Simulation summary

r2SCAN on HSE06 geometries predicts that a vacancy–boron defect pair (V_C–B_C) in 4H-SiC (4H polytype, charge 0, spin 1/2, on the quasi-cubic site of C and the quasi-cubic site of C, about C1 symmetry, nucleus: C with 4 Si at 1.86 to 1.90 Å, 1.86 Å from the atom with the most spin) (remark: in a test radical the isotropic part was over 25% off the all-electron value) has an isotropic HFCC for ¹³C of 23.0 MHz and an anisotropic ¹³C HFC A_aniso (A∥ = A_iso + 2A_aniso) of 3.02 MHz.
HSE06 gives a vacancy–arsenic defect pair (V_C–As_C) in diamond (C) (charge +1, spin 1, about D3d symmetry, nucleus: C with 4 C at 1.54 to 1.56 Å, 2.46 Å from the atom with the most spin, mean of 6 alike) an isotropic HFCC for ¹³C of 3.60 MHz, an anisotropic ¹³C HFC A_aniso (A∥ = A_iso + 2A_aniso) of 1.20 MHz, a net spin within the atom's Voronoi cell of 0.016 electrons, a s-orbital spin population in the atom's PAW sphere of 0.001 electrons and a local p-channel spin population (PAW-sphere projection) of 0.012 electrons.